Ba2CaPo3 (P-3m1); r²SCAN+rVV10; ab-plane hole mass: 0.64 m_0; hole mass parallel to the c-axis: 0.42 m_0